We ran hybrid DFT (HSE06) on Se substituting for As (Se<sub>As</sub>) in Sc<sub>4</sub>PAsSb<sub>2</sub> (P2/m) (site fraction 1/4) (remark: doubtful: it includes the strain energy of another functional's geometry) and found that its substitutional energy is -0.72 eV. When Hf2Zr2Ti3N7 (R3m) is calculated with PBEsol+DMFT, the largest persistent d-electron local moment in the paramagnet is 0.099 μB and the maximum instantaneous local moment of a d shell is 1.432 μB. We ran r²SCAN+rVV10 on the (110) surface of Ba<sub>2</sub>PoMnO<sub>6</sub> (Fm-3m) (5.8 Å thick film) (remark: not the ground state) and found that its magnetic moment per atom is 0.30 μB/atom. When Ta<sub>3</sub>MoAs<sub>3</sub>P (Cm) is calculated with DFT (r2SCAN), the minimum interatomic distance is 2.515 Å. When a neutral Se vacancy in In4Sb3Se (I-42m) (32-atom cell) is calculated with DFT (r2SCAN), the mean outward relaxation of the nearest neighbours around the defect is -0.659 Å and the largest displacement magnitude among host-lattice atoms is 0.681 Å. When a neutral Cd-site vacancy (V<sub>Cd</sub>) (site 2 of 2) in cadmium tin telluride Cd<sub>3</sub>SnTe<sub>4</sub> (I-42m) (32-atom simulation cell) is calculated with DFT (r2SCAN), the mean outward relaxation of the nearest neighbours around the defect is -0.120 Å and the largest displacement magnitude among host-lattice atoms is 0.267 Å. When Sr substituting for La (Sr<sub>La</sub>) in La-Ir-Rh-Ga compound La<sub>2</sub>IrRh<sub>3</sub>Ga<sub>4</sub> (C222) (site fraction 1/6) is calculated with DFT (r2SCAN), the lattice parameter along the a axis is 6.101 Å, the lattice parameter b is 6.106 Å, the cell parameter along the c axis is 10.13 Å, the mean distance between the dopant and its 18 nearest neighbours is 3.386 Å and the volume change per atom is 0.332 %. When the (110) surface of Mg-Ti-Au-Ag compound MgTiAuAg (F-43m) (6.8 Å thick film) is calculated with GAM (remark: doubtful: it includes the strain energy of another functional's geometry), the γ<sub>surf</sub> is 1.35 J m⁻². When the (100) surface of Sr-Mg-Ag compound SrMgAg<sub>5</sub> (I-4m2) (7.2 Å thick film) is calculated with r²SCAN+SOC, the electron work function is 3.95 eV. We ran DFT-PBEsol on the Nb-Pd-Al compound NbPd<sub>2</sub>Al<sub>3</sub> (P4/mmm) and found that its bulk modulus B<sub>0</sub> is 165 GPa. When the (001) surface of Sr-Mg-Pt compound SrMg<sub>2</sub>Pt (Cmcm) (16.2 Å thick film) is calculated with DFT (r2SCAN), the electron work function is 3.22 eV. When the (11-20) surface of TlO<sub>3</sub>Cl (R3m) (8.9 Å thick film) is calculated with DFT (r2SCAN), the γ<sub>surf</sub> is 0.18 J m⁻². We ran DFT-PBEsol on Ge2Te2S (Cmc21) and found that its DOS within ~0.2 eV of E<sub>F</sub> is 0.402 states/eV per atom. When a neutral Sc-site vacancy (V<sub>Sc</sub>) in Sc-Pd-Cu compound Sc<sub>2</sub>PdCu (P4/mmm) (32-atom cell, chemical potentials of the pure elements) is calculated with hybrid DFT (HSE06) (remark: doubtful: it includes the strain energy of another functional's geometry), the formation enthalpy is 2.35 eV. We ran r²SCAN+D3(BJ) on VPt3Te8 (P-3m1) and found that its DOS within ~0.4 eV of E<sub>F</sub> is 0.431 states/eV per atom, its spin polarization P close to the Fermi level is 42.51 % and its highest spin moment of any atom is 2.174 μB. We ran DFT-PBEsol on a neutral Sb-site vacancy (V<sub>Sb</sub>) in In<sub>4</sub>PAsSb<sub>2</sub> (I-42m) (32-atom cell, chemical potentials of the pure elements) (remark: doubtful: it includes the strain energy of another functional's geometry) and found that its formation enthalpy is 2.21 eV.